Computed values

rev-vdW-DF2//r2SCAN+rVV10 predicts that the reaction PH3(g) → PH2* + H* (dissociative adsorption) at neighbouring atoms of two dimers in one row (bare Si and bare Si) on bare silicon (001) wafer surface, 2×1 reconstructed (2.36 nm² surface cell) (remark: not checked against measurements) has a ΔE$_{ads}$ before reaction (negative if bound) of -1.14 eV.